We ran DFT-HSE06 on H at an interstitial site adjacent to O at an interstitial site (H_i–O_i) in 4H-SiC (P63mc, no. 186) (4H polytype, charge 0, spin 1/2, about C1 symmetry, nucleus: C with 4 Si at 1.87 to 1.90 Å, 4.48 Å from the atom with the most spin) (remark: this charge is never the stable one) and found that its isotropic ¹³C hyperfine coupling constant is 25.8 MHz, its b(¹³C) (where A∥ = a + 2b) is 1.07 MHz, its atomic spin population (Voronoi partitioning) is 0.012 electrons, its s-projected spin magnetization within the atom's PAW sphere is 0.004 electrons and its p-projected spin magnetization within the atom's PAW sphere is 0.006 electrons.
When a substitutional N impurity adjacent to a monovacancy (N_C–V_C) in cubic diamond (C) (charge -1, spin 1, about C3v symmetry, nucleus: C with 4 C at 1.50 to 1.56 Å, 1.5 Å from the atom with the most spin, mean of 6 alike) is calculated with DD-PBE0 on HSE06 geometries, the isotropic ¹³C hyperfine coupling constant is -6.42 MHz, the b(¹³C) (where A∥ = a + 2b) is 1.05 MHz and the atomic spin population (Voronoi partitioning) is 0.004 electrons.